Formula; Case; Functional; Remark; Solution energy (taking up β-Ga2O3 and giving off monoclinic HfO2) [eV per Ga]
slab model of the orthorhombic Pca21 Hf₀.₅Zr₀.₅O₂ (001) surface (free-standing, 6 cation layers); polar axis c, Hf and Zr in alternate planes, 1×2 cell, with 2 × (OH⁻ added on the positive face and H⁺ added on the negative face), doped with 2 Ga for Hf and 1 O vacancy per 53 Å² cell, dopants in the outermost cation layer at the polarization's negative face; PBEsol on r2SCAN+rVV10 geometries; "not checked against measurements; includes a lasting rearrangement of the host"; -0.131